First-principles data

YPdP [P6₃/mmc, no. 194], +2% biaxial strain in the (0001) plane / DFT (PBEsol) (remark: without LO-TO splitting) / ω_max(Γ) 293 cm⁻¹
In₂Al₅Sb₄As₃ [R3m, no. 160], at 1 GPa / GW (G0W0@PBEsol) / calculated VBM–CBM gap 1.14 eV
LaRhAsO [P4/nmm] / mBEEF / V/N 18.1 Å^3/atom
In₄As₃Bi [P-43m, no. 215] / PET-OMAD-S (machine-learned potential) / speed of sound (longitudinal, polycrystalline) 3.455 km s⁻¹ / S-wave velocity of the polycrystalline material 1.804 km s⁻¹ / Debye temperature ΘD from the average sound velocity 192.4 K
Na₃HF₂ [P-3m1, no. 164] / PET-MAD-S 1.6 (machine-learned potential) / V/N 12.5 Å^3/atom
Ag₂CaGeCl₆ [R3, no. 146] / MACE-MPA-0 (machine-learned potential) / bulk modulus B0 35 GPa
RaAgSF [P4/nmm, no. 129] / MS-PBEl / formation enthalpy -1.92 eV per atom
α-Si₃N₄ / r²SCAN+D3(BJ) / ⟨ε∞⟩ 4.016 / static refractive index n(0) averaged over directions 2.004 / ne − no -0.013 [measured: refractive index = 2.1 (α, single crystal); Si3N4 (amorphous): electronic permittivity = 3.8]